Simulation summary

We ran r²SCAN on Al2B2BaO7 (C2) and found that its total magnetic moment per atom is 0.00 μB/atom.
We ran r2SCAN+rVV10 on Ca3Cl2Cu2O4 (I4/mmm) and found that its D_calc is 4.09 g/cc, its decomposition energy (negative if stable) is -6 meV per atom and its E_coh is 4.92 eV per atom.
We ran r²SCAN on HgReV6 (Pm-3) and found that its D_calc is 10.15 g/cc, its decomposition energy (negative if stable) is 123 meV per atom, its E_coh is 4.54 eV per atom and its density of states at the Fermi level is 0.78 per eV per atom.
When thallium hexafluoroarsenate (TlAsF6) (R-3m) is calculated with r²SCAN, the total magnetic moment per atom is 0.00 μB/atom.